{"compound": "(010)-oriented 180° domain boundary in polar orthorhombic Hf0.944Y0.028Nb0.028O2, space group Pca2_1", "system": "with the tetragonal pattern kept and the polar layers in register, one random arrangement of 216 sites", "method": "LDA on r2SCAN+rVV10 geometries", "remark": "not checked against measurements", "DW energy [mJ/m²]": 480}